Calculated properties

formula & system & functional & remark & distance from the attacked Ti to the leaving O [Å] & distance from the attacked Ti to the molecule's O [Å] & distance from the molecule's O to the transferred H [Å] & distance from the leaving O to the transferred H [Å] \\
\hline
amorphous TiSi2O6 & reaction Ti-O + H2O → Ti-OH + H-O of one molecule with one Ti-O bond, at one 1.8 Å bond picked as typical, with the attacked Ti bonded to 5 O, and the leaving O to 1 Si and 1 Ti at an angle of 123° to the bond, in the product & r²SCAN+rVV10 & a learned potential made the glass; other bonds change too; the attacked bond doesn't fully break & 2.09 & 2.22 & 2.64 & 1.01 \\
SrTiO$_{3}$ in the amorphous state & reaction Ti-O + H2O → Ti-OH + H-O of one molecule with one Ti-O bond, at one 1.96 Å bond picked for a low product, with the attacked Ti bonded to 5 O, and the leaving O to 2 Ti and 1 Sr at angles of 103° and 121° to the bond, with the molecule beside it, before it reacts & r²SCAN+rVV10 & a learned potential made the glass; other bonds change too & 1.99 & 2.50 & 0.98 & 2.39 \\
TiO$_{2}$ in the amorphous state & reaction Ti-O + H2O → Ti-OH + H-O of one molecule with one Ti-O bond, precursor complex for attack at the Ti of one TiO6 unit, on a typical 2.02 Å bond whose leaving O is shared by 3 Ti at 101° and 138° to it & r²SCAN+rVV10 & a learned potential made the glass; other bonds change too & 2.11 & 2.63 & 1.04 & 3.24 \\